Formula & Method & d$_{reactant}$(Sc-C), leaving ligand [Å] & Cumulative Wiberg-Mayer bond order of the leaving ligand to the remaining fragment & Reciprocal of the compliance constant of the bond that breaks [N/m] & sum of Bader atomic charges over the leaving ligand in the reactant [e] & Electronic bond dissociation energy without fragment relaxation [kJ/mol] \\
\hline
the gas-phase reaction ScPhCl2 → ScCl2 + Ph & PBE0-D3(BJ) & 2.095 & 0.76 & 221 & -0.54 & 349 \\
gas-phase reaction ScCp2Me → ScCp2 + Me & PBE0-D3(BJ) & 2.224 & 0.74 & 145 & -0.64 & 320 \\
gas-phase reaction ScCp2(nPr) → ScCp2 + nPr & PBE0-D3(BJ) & 2.210 & 0.69 & 151 & -0.57 & 307 \\
the gas-phase reaction Sc(tBu)Cl2 → ScCl2 + tBu & PBE0-D3(BJ) & 2.123 & 0.76 & 191 & -0.46 & 277 \\